Relaxed structures from a DFT study of a Ge vacancy near the interface of pseudomorphic Ge on Si(001)

They can include metastable forms and reference structures, such as a clean host or a free molecule. Learned potentials proposed many of the starting structures, and made any amorphous part.

A periodic cell (Ge239Si240, charge -1, net moment 1 μB), relaxed in HSE06:
479
Lattice="12.174 12.174 0 -12.174 12.174 0 0 0 33.8162" pbc="T T T"
Ge -0.609 1.826 0.704
Ge 3.042 3.041 0.702
Ge -1.827 5.478 0.709
Ge 1.823 6.694 0.702
Ge -6.696 7.913 0.708
Ge 5.478 7.913 0.703
Ge -3.045 9.131 0.706
Ge 9.132 9.133 0.702
Ge 0.607 10.349 0.701
Ge -7.915 11.558 0.703
Ge 4.259 11.569 0.701
Ge -4.26 12.778 0.704
Ge 7.913 12.786 0.702
Ge -0.609 14 0.693
Ge 3.041 15.223 0.704
Ge -5.478 16.431 0.701
Ge 6.696 16.442 0.703
Ge -1.826 17.652 0.701
Ge 1.826 18.87 0.706
Ge 0.609 22.523 0.709
Ge 0 0.004 2.174
Ge -1.219 3.649 2.174
Ge 2.432 4.867 2.167
Ge -6.089 6.089 2.177
Ge -2.438 7.305 2.174
Ge 1.215 8.522 2.166
Ge -7.304 9.738 2.177
Ge 4.868 9.744 2.165
Ge -3.651 10.954 2.177
Ge 8.523 10.96 2.167
Ge -0.007 12.177 2.162
Ge -8.527 13.384 2.165
Ge 3.651 13.397 2.166
Ge -4.869 14.604 2.166
Ge 7.309 14.617 2.165
Ge -1.212 15.823 2.162
Ge 2.432 17.046 2.177
Ge -6.087 18.257 2.165
Ge -2.434 19.478 2.166
Ge 1.219 20.696 2.174
Ge 0.608 4.256 3.634
Ge 4.259 5.476 3.624
Ge -4.262 6.695 3.64
Ge -0.609 7.915 3.631
Ge -9.131 9.132 3.64
Ge 3.041 9.134 3.624
Ge -5.476 10.343 3.64
Ge 6.696 10.351 3.624
Ge -1.821 11.562 3.637
Ge 10.347 11.572 3.634
Ge -10.349 12.786 3.639
Ge 1.815 12.795 3.619
Ge -6.699 13.986 3.619
Ge 5.48 14.015 3.619
Ge -3.034 15.206 3.619
Ge 9.13 15.215 3.639
Ge 0.602 16.44 3.637
Ge 4.257 17.658 3.64
Ge -4.26 18.867 3.624
Ge -0.61 20.086 3.631
Ge 1.218 2.437 5.108
Ge -3.65 4.868 5.102
Ge 0 6.086 5.088
Ge 3.659 7.308 5.081
Ge -4.865 8.519 5.109
Ge 7.296 8.519 5.081
Ge -1.206 9.738 5.105
Ge -9.743 10.959 5.102
Ge 2.423 10.969 5.072
Ge -6.089 12.171 5.098
Ge 6.095 12.192 5.072
Ge -2.432 13.388 5.097
Ge 9.737 13.39 5.108
Ge 1.213 14.613 5.097
Ge -7.314 15.809 5.072
Ge 4.87 15.83 5.098
Ge -3.642 17.032 5.072
Ge -0.013 18.263 5.105
Ge 3.646 19.482 5.109
Ge -1.219 21.915 5.088
Ge 1.83 6.7 6.54
Ge 9.125 9.127 6.54
Ge 4.252 11.6 6.507
Ge -5.471 16.401 6.507
Ge -0.609 1.827 6.574
Ge 3.05 3.054 6.567
Ge -1.819 5.479 6.561
Ge -6.696 7.914 6.572
Ge 5.478 7.914 6.551
Ge -3.031 9.128 6.57
Ge 0.627 10.35 6.567
Ge -7.917 11.572 6.566
Ge -4.26 12.778 6.559
Ge 7.905 12.773 6.567
Ge -0.61 14.001 6.567
Ge 3.041 15.223 6.559
Ge 6.698 16.429 6.566
Ge -1.846 17.651 6.567
Ge 1.812 18.873 6.57
Ge 0.6 22.522 6.561
Ge -1.197 3.666 8.034
Ge 2.455 4.899 8.02
Ge -6.075 6.085 8.03
Ge -2.405 7.304 8.033
Ge 1.254 8.517 8.021
Ge -7.318 9.742 8.03
Ge 4.855 9.787 7.956
Ge 8.5 10.928 8.02
Ge -3.653 10.955 8.026
Ge 0.009 12.174 8.03
Ge 12.152 12.161 8.034
Ge -8.53 13.397 8.031
Ge 3.657 13.396 8.016
Ge -4.876 14.605 8.016
Ge 7.311 14.604 8.031
Ge -1.228 15.827 8.03
Ge 2.434 17.046 8.026
Ge -6.074 18.214 7.956
Ge -2.473 19.484 8.021
Ge 1.186 20.697 8.033
Ge -3.026 3.047 9.488
Ge 0.644 4.285 9.491
Ge 4.294 5.531 9.471
Ge -4.239 6.703 9.488
Ge -0.565 7.923 9.492
Ge 3.105 9.113 9.471
Ge 6.661 10.296 9.471
Ge -5.488 10.358 9.488
Ge 10.311 11.542 9.491
Ge -1.828 11.573 9.489
Ge -10.367 12.781 9.488
Ge 1.847 12.765 9.492
Ge -6.706 14.026 9.492
Ge 5.487 13.975 9.492
Ge -3.066 15.237 9.492
Ge 0.609 16.428 9.489
Ge 4.269 17.643 9.488
Ge -4.324 18.888 9.471
Ge -0.654 20.078 9.492
Ge 3.02 21.298 9.488
Ge 1.225 2.444 10.949
Ge -3.56 4.899 10.949
Ge 4.165 7.477 10.948
Ge 6.79 8.35 10.948
Ge -4.866 8.531 10.945
Ge -1.199 9.75 10.948
Ge -9.833 10.928 10.949
Ge 2.484 10.931 10.944
Ge 6.07 12.124 10.944
Ge -6.129 12.183 10.946
Ge -2.455 13.403 10.945
Ge 9.73 13.383 10.949
Ge 1.236 14.598 10.945
Ge 4.91 15.818 10.946
Ge -7.289 15.878 10.944
Ge -3.703 17.071 10.944
Ge -0.02 18.251 10.948
Ge 3.646 19.47 10.945
Ge 0.216 6.163 10.961
Ge -1.436 21.838 10.961
Ge -0.61 1.827 12.399
Ge 3.056 3.071 12.399
Ge -1.689 5.536 12.393
Ge 2.159 6.809 12.389
Ge -6.697 7.914 12.401
Ge 8.796 9.018 12.389
Ge -3.041 9.165 12.402
Ge 0.642 10.342 12.401
Ge -7.976 11.556 12.399
Ge 7.899 12.756 12.399
Ge -4.31 12.854 12.409
Ge -0.61 14.001 12.402
Ge 3.091 15.147 12.409
Ge 6.757 16.445 12.399
Ge -1.861 17.659 12.401
Ge 1.822 18.836 12.402
Ge 0.47 22.466 12.393
Ge 4.337 11.346 12.455
Ge -5.556 16.655 12.455
Ge 5.937 6.529 13.768
Ge 5.018 9.299 13.768
Ge 3.701 13.269 13.845
Ge -4.92 14.732 13.845
Ge -1.188 3.672 13.857
Ge 2.513 4.914 13.872
Ge -6.071 6.087 13.857
Ge -2.402 7.332 13.855
Ge 1.309 8.539 13.872
Ge -7.322 9.74 13.857
Ge 8.442 10.913 13.872
Ge -3.67 11.005 13.856
Ge 0.012 12.17 13.856
Ge 12.143 12.156 13.857
Ge -8.536 13.403 13.857
Ge 7.317 14.598 13.857
Ge -1.231 15.832 13.856
Ge 2.451 16.996 13.856
Ge -2.528 19.462 13.872
Ge 1.183 20.669 13.855
Ge -3.028 3.05 15.308
Ge 0.647 4.291 15.3
Ge 4.343 5.522 15.329
Ge -4.238 6.701 15.309
Ge -0.558 7.919 15.301
Ge 3.139 9.148 15.329
Ge 6.612 10.305 15.329
Ge -5.488 10.358 15.313
Ge 10.308 11.536 15.3
Ge -1.825 11.574 15.314
Ge -10.365 12.777 15.308
Ge 1.845 12.767 15.318
Ge -6.705 14.022 15.317
Ge 5.486 13.979 15.317
Ge -3.064 15.234 15.318
Ge 0.605 16.427 15.314
Ge 4.269 17.643 15.313
Ge -4.358 18.853 15.329
Ge -0.662 20.082 15.301
Ge 3.018 21.3 15.309
Ge 1.222 2.446 16.767
Ge -3.648 4.869 16.779
Ge 0.01 6.093 16.785
Ge 3.635 7.3 16.811
Ge -4.864 8.527 16.771
Ge 7.319 8.527 16.811
Ge -1.198 9.741 16.768
Ge -9.745 10.958 16.779
Ge 2.457 10.95 16.792
Ge -6.09 12.188 16.776
Ge 6.079 12.157 16.792
Ge -2.441 13.4 16.775
Ge 9.733 13.381 16.767
Ge 1.222 14.6 16.775
Ge -7.298 15.844 16.792
Ge 4.871 15.813 16.776
Ge -3.676 17.051 16.792
Ge -0.021 18.26 16.768
Ge 3.645 19.474 16.771
Ge -1.229 21.908 16.785
Si -0.61 1.826 18.169
Si 3.043 3.049 18.185
Si -1.822 5.479 18.182
Si 1.821 6.696 18.211
Si -6.697 7.913 18.174
Si 5.478 7.913 18.199
Si -3.032 9.131 18.174
Si 0.619 10.348 18.187
Si -7.915 11.571 18.181
Si 4.26 11.575 18.211
Si -4.261 12.784 18.186
Si 7.911 12.778 18.185
Si -0.61 14 18.182
Si 3.042 15.217 18.186
Si -5.479 16.425 18.211
Si 6.696 16.43 18.181
Si -1.838 17.652 18.187
Si 1.813 18.87 18.174
Si -3.04 21.305 18.211
Si 0.603 22.522 18.182
Si -0.001 0.005 19.533
Si -1.218 3.648 19.533
Si -2.434 7.305 19.535
Si -7.303 9.741 19.53
Si -3.647 10.954 19.532
Si 0 12.174 19.537
Si -8.524 13.395 19.538
Si 7.305 14.606 19.538
Si -1.219 15.827 19.537
Si 2.428 17.046 19.532
Si 6.084 18.26 19.53
Si 1.215 20.696 19.535
Si 2.429 4.865 19.55
Si 6.085 6.088 19.551
Si 1.212 8.525 19.551
Si 4.87 9.739 19.551
Si 8.526 10.962 19.55
Si 3.649 13.4 19.553
Si -4.868 14.601 19.553
Si -2.43 19.476 19.551
Si -3.043 3.044 20.896
Si 0.603 4.255 20.901
Si 4.259 5.476 20.905
Si -4.263 6.696 20.891
Si -0.614 7.915 20.903
Si -9.13 9.131 20.891
Si 3.042 9.133 20.906
Si -5.476 10.347 20.891
Si 6.696 10.351 20.905
Si -1.826 11.566 20.897
Si 10.351 11.572 20.901
Si -10.35 12.783 20.896
Si 1.821 12.786 20.903
Si -6.699 13.996 20.902
Si 5.48 14.005 20.902
Si -3.04 15.215 20.903
Si 0.607 16.435 20.897
Si 4.257 17.654 20.891
Si -4.261 18.868 20.906
Si -0.605 20.086 20.904
Si 1.215 2.431 22.259
Si -3.653 4.871 22.252
Si -0.004 6.085 22.256
Si 3.649 7.304 22.26
Si -4.871 8.521 22.251
Si 7.306 8.523 22.26
Si -1.221 9.741 22.259
Si -9.74 10.956 22.252
Si 2.432 10.959 22.26
Si -6.088 12.169 22.255
Si 6.087 12.177 22.26
Si -2.433 13.389 22.259
Si 9.74 13.396 22.259
Si 1.215 14.611 22.259
Si -7.306 15.824 22.26
Si 4.869 15.831 22.255
Si -3.651 17.042 22.26
Si 0.003 18.26 22.259
Si 3.652 19.479 22.251
Si -1.215 21.916 22.256
Si -0.609 1.826 23.619
Si 3.041 3.041 23.616
Si -1.829 5.479 23.614
Si 1.823 6.695 23.615
Si -6.696 7.913 23.61
Si 5.478 7.913 23.615
Si -3.047 9.131 23.614
Si 9.132 9.132 23.615
Si 0.606 10.349 23.616
Si -7.914 11.563 23.612
Si 4.26 11.568 23.616
Si -4.262 12.782 23.614
Si 7.914 12.785 23.616
Si -0.609 14 23.618
Si 3.044 15.219 23.614
Si -5.479 16.433 23.616
Si 6.696 16.438 23.612
Si -1.825 17.652 23.616
Si 1.829 18.869 23.614
Si 0.61 22.522 23.614
Si 0 -0.001 24.973
Si -1.219 3.654 24.973
Si 2.433 4.869 24.972
Si -6.087 6.089 24.97
Si 6.086 6.087 24.972
Si -2.437 7.306 24.971
Si 1.215 8.522 24.972
Si -7.306 9.738 24.97
Si 4.869 9.74 24.972
Si -3.655 10.957 24.973
Si 8.522 10.958 24.972
Si -0.001 12.174 24.974
Si -8.523 13.389 24.971
Si 3.652 13.393 24.973
Si -4.871 14.607 24.973
Si 7.304 14.612 24.971
Si -1.218 15.826 24.974
Si 2.436 17.044 24.973
Si -2.434 19.479 24.972
Si 1.218 20.695 24.971
Si -3.045 3.045 26.33
Si 0.607 4.262 26.331
Si 4.259 5.478 26.329
Si -4.262 6.697 26.329
Si -0.611 7.914 26.33
Si -9.131 9.13 26.329
Si 3.042 9.131 26.329
Si -5.481 10.348 26.329
Si 6.696 10.348 26.329
Si -1.828 11.566 26.33
Si 10.348 11.565 26.331
Si -10.348 12.782 26.33
Si 1.826 12.783 26.331
Si -6.698 13.999 26.33
Si 5.479 14.002 26.33
Si -3.045 15.217 26.331
Si 0.609 16.435 26.33
Si 4.262 17.653 26.329
Si -4.261 18.87 26.329
Si -0.608 20.087 26.33
Si 1.217 2.435 27.687
Si -3.653 4.871 27.687
Si -0.001 6.088 27.688
Si 3.651 7.305 27.687
Si -4.871 8.523 27.687
Si 7.304 8.522 27.687
Si -1.218 9.74 27.687
Si -9.74 10.956 27.687
Si 2.435 10.957 27.687
Si -6.089 12.173 27.687
Si 6.088 12.175 27.687
Si -2.436 13.391 27.688
Si 9.739 13.392 27.687
Si 1.217 14.609 27.688
Si -7.307 15.826 27.687
Si 4.87 15.827 27.687
Si -3.654 17.044 27.687
Si 0 18.261 27.687
Si 3.652 19.478 27.687
Si -1.218 21.912 27.688
Si -0.609 1.826 29.045
Si 3.042 3.043 29.046
Si -1.827 5.479 29.045
Si 1.825 6.696 29.045
Si -6.696 7.913 29.045
Si 5.478 7.913 29.045
Si -3.045 9.131 29.044
Si 9.13 9.13 29.045
Si 0.608 10.348 29.045
Si -7.915 11.564 29.046
Si 4.262 11.566 29.044
Si -4.263 12.782 29.044
Si 7.913 12.783 29.046
Si -0.609 14 29.044
Si 3.044 15.218 29.044
Si -5.48 16.435 29.044
Si 6.696 16.436 29.046
Si -1.827 17.653 29.045
Si 1.826 18.869 29.044
Si 0.608 22.521 29.045
Si 0 0 30.402
Si -1.219 3.653 30.402
Si 2.433 4.87 30.403
Si -6.087 6.088 30.403
Si 6.086 6.087 30.403
Si -2.436 7.306 30.402
Si 1.216 8.522 30.403
Si -7.306 9.739 30.403
Si 4.869 9.74 30.403
Si -3.654 10.956 30.402
Si 8.522 10.957 30.403
Si -0.001 12.174 30.402
Si -8.523 13.39 30.403
Si 3.653 13.392 30.401
Si -4.872 14.609 30.401
Si 7.304 14.61 30.403
Si -1.218 15.826 30.402
Si 2.435 17.044 30.402
Si -2.435 19.479 30.403
Si 1.217 20.695 30.402
Si -3.044 3.046 31.762
Si 0.607 4.261 31.761
Si 4.26 5.478 31.761
Si -4.261 6.698 31.762
Si -0.611 7.913 31.762
Si 3.043 9.131 31.761
Si -5.48 10.347 31.761
Si 6.695 10.349 31.761
Si -1.827 11.565 31.759
Si 10.348 11.566 31.761
Si -10.349 12.781 31.762
Si 1.827 12.783 31.758
Si -6.697 13.998 31.761
Si 5.478 14.003 31.761
Si -3.046 15.217 31.758
Si 0.609 16.436 31.759
Si 4.261 17.654 31.761
Si -4.262 18.87 31.761
Si -0.608 20.088 31.762
Si 3.042 21.302 31.762
Si 1.216 2.434 33.113
Si -3.652 4.873 33.115
Si -0.003 6.086 33.115
Si 3.651 7.304 33.114
Si -4.871 8.523 33.117
Si 7.304 8.523 33.114
Si -1.22 9.739 33.114
Si -9.741 10.953 33.114
Si 2.434 10.958 33.112
Si -6.088 12.171 33.116
Si 6.087 12.177 33.113
Si -2.438 13.391 33.11
Si 9.739 13.392 33.113
Si 1.219 14.61 33.11
Si -7.306 15.824 33.113
Si 4.869 15.829 33.115
Si -3.652 17.043 33.112
Si 0.001 18.261 33.114
Si 3.652 19.478 33.117
Si -1.216 21.914 33.115
